Calculated properties

We ran r2SCAN+rVV10 on the (100) surface plane of CaLaBi₆ (P4/mmm, #123) (a half-occupied layer of Bi termination above CaLaBi₂) and found that its surface energy averaged over both terminations is 0.68 J/m² and its isotropic part of the mean tensile surface stress is 1.3 N/m.
When the (110) surface of Sr2Mn3Bi2O2 (I4/mmm) (ending in Mn (out of Mn2O2) over Sr2MnBi2 and, on the other side, ending in MnO2 (out of Mn2O2) over Sr2MnBi2) is calculated with DFT-r2SCAN, the surface energy averaged over both terminations is 1.05 J/m² and the isotropic part of the mean tensile surface stress is 1.1 N/m.
When the (101̄1) surface plane of ordered Hg₀.₈Zn₀.₂Te (R3m, #160) (a half-occupied layer of Hg termination above Te, Hg, Te, Hg, Te and Zn and, on the other side, a half-occupied layer of Hg termination above Te, Hg, Te and Zn) is calculated with r2SCAN+rVV10, the surface energy averaged over both terminations is 0.38 J/m² and the isotropic part of the mean tensile surface stress is 0.2 N/m.
When the (311) surface plane of half-Heusler LiAuSb (Au termination above Li and, on the other side, Sb termination above Li) is calculated with DFT-r2SCAN, the surface energy averaged over both terminations is 0.27 J/m² and the isotropic part of the mean tensile surface stress is 0.0 N/m.
We ran DFT-r2SCAN on the (0001) surface plane of HfNiAl (P6̄2m, #189) (Ni₂Al₃ termination above Hf₃Ni and, on the other side, Hf₃Ni termination above Ni₂Al₃) and found that its surface energy averaged over both terminations is 2.29 J/m² and its isotropic part of the mean tensile surface stress is 2.9 N/m.
When the (001) surface plane of ZrPd₅ (Cmmm, #65) (3 Pd termination above ZrPd₂ and, on the other side, ZrPd₂ termination above 3 Pd) is calculated with DFT-r2SCAN, the surface energy averaged over both terminations is 1.86 J/m² and the isotropic part of the mean tensile surface stress is 2.0 N/m.
When the (0001) surface of MnCu4In (P63mc) (ending in 3 Cu over Mn and, on the other side, ending in In over Cu) is calculated with DFT-r2SCAN, the surface energy averaged over both terminations is 1.53 J/m² and the isotropic part of the mean tensile surface stress is 1.8 N/m.
We ran DFT-r2SCAN on the (100) surface plane of ordered BaIn₀.₅Ga₁.₅Al₂ (P4̄m2, #115) (BaGa₂Al₂ termination above BaInGaAl₂ and, on the other side, BaInGaAl₂ termination above BaGa₂Al₂) and found that its surface energy averaged over both terminations is 0.77 J/m² and its isotropic part of the mean tensile surface stress is 1.2 N/m.